Computed values

crystal, symmetry, method, mixing energy relative to AgAlSe2 and AgAlS2 in the I-42d structure [meV per atom]
AgAlSeS, I212121, DFT-PBEsol, 4.952